{"formula": "hydroxylated α-cristobalite SiO2(101) (single silanols, 4.9 OH/nm²)", "case": "O atom (in C4H12NO3Si; bonded to 2 O; accepting an H bond from O) of the adsorbed product of the step O-SiH2(NHtBu)* + O3 → O-SiH(NHtBu)(OOOH)* (earlier: SiH2(NHtBu)2 binds at O-H and loses NHtBu as tBuNH2), adsorbate coverage of 0.61 per nm²", "xc": "r²SCAN ΔSCF on r²SCAN+rVV10 geometries", "remark": "its lab check passed, but had no case like this; the product may have lower forms; less sure, as electrons probably drifted into a level that the hole pulls down", "core-level O 1s binding energy (from the vacuum level of the adsorbate-free surface, calibrated to one measured line) [eV]": 541.04, "core-level O 1s binding-energy shift (relative to the substrate's own line) [eV]": 3.07, "final-state (screening) part of the O 1s shift (relative to the substrate's own line) [eV]": -0.24}